First-principles data

Q: What does r²SCAN+U give for MgNiPt2O6 [Cmmm] (at a temperature of 300 K)?
A: The frequency below which phonons contribute 50% of κL is 70 1/cm and the frequency below which phonons contribute 90% of κL is 189 1/cm.

Q: What does r2SCAN give for CaLa2RhO6 [P2_1/c] (remark: without LO-TO splitting)?
A: The highest-frequency Γ mode without LO–TO splitting is 643 1/cm.

Task: estimate the r2SCAN result for LaYCu2O2Te2 [P4mm] (remark: signs depend on the cell's orientation).
Answer: lattice contribution to the linear electro-optic coefficient r13 1.14 pm/V, lattice contribution to the linear electro-optic coefficient r33 -0.33 pm/V and lattice contribution to the linear electro-optic coefficient r51 -0.71 pm/V

Task: estimate the r²SCAN+rVV10 result for Bi2S3 (bismuth sulphide) [R-3c].
Answer: average phonon frequency of the Bi atoms 71 1/cm and average phonon frequency of the S atoms 185 1/cm

Q: What does r²SCAN + SOC give for conduction electrons in C16H16N2O10Zn [P1]?
A: The highest power factor normalised by the relaxation time at 300 K is 4.7 ×10¹⁰ W/(m K² s), the highest power factor normalised by the relaxation time at 600 K is 5.7 ×10¹⁰ W/(m K² s) and the highest power factor normalised by the relaxation time at 900 K is 5.0 ×10¹⁰ W/(m K² s).

Q: What does r²SCAN+U give for Co3Cr4(PO4)6 [P-1] (at a temperature of 600 K)?
A: The lattice component of thermal conductivity (κl) is 3.2 W/mK, the isotopically pure lattice thermal conductivity is 3.2 W/mK, the lattice thermal conductivity at a grain size of 100 nm is 2.6 W/mK, the phononic thermal diffusivity is 0.97 mm²/s, the volumetric heat capacity at constant volume is 3.31 MJ/(m³ K) and the heat-capacity-weighted mean anharmonic linewidth relative to frequency (%) is 3.0.

Q: What does r2SCAN give for BaPb2IF5 [P4/nmm]?
A: The vibrational frequency with the highest IR intensity is 131 1/cm, the integrated IR intensity (strongest peak) is 839 km/mol, the IR intensity summed over all modes is 2903 km/mol and the highest longitudinal-optic (LO) polar mode frequency is 373 1/cm.

Task: estimate the r²SCAN+rVV10 result for tungstenite (tungsten(IV) sulfide) [P6_3/mmc] (at a temperature of 600 K).
Answer: size of cubic forces relative to harmonic forces in per cent for classical thermal motion 16, % of heat-carrying phonon scattering from 4ph processes 11 and coherence contribution to lattice thermal conductivity in percent 0.00